When RhZn7 (Fm-3m) is calculated with DFT-r2SCAN (remark: the crystal is unstable), the reaction energy for release of solid zinc is -0.21 eV per Zn atom.

We ran DFT-r2SCAN on Rh3Zn5 (Cmmm) and found that its reaction energy for release of solid zinc is 0.32 eV per Zn atom and its mass of zinc liberated in step 1 relative to initial sample mass is 10.3 %.